Computed values

At the GGA-PBEsol level, a neutral Va_Sc center (site 1 of 2) in tetragonal Sc3HfZn4 (P4/mmm) (simulation box of 32 atoms) shows a density of states N(E) averaged over approximately EF ± 0.4 eV of 0.845 states/eV per atom.